Computed values

- BaSrGe [F-43m, #216]: PBEsol Hill-averaged shear modulus G_H 12.26 GPa, E_VRH 31.60 GPa, single-crystal elastic constant C11 51.26 GPa, single-crystal elastic constant C12 11.65 GPa, single-crystal elastic constant C44 8.81 GPa, Voigt-Reuss-Hill Poisson ratio ν_VRH 0.288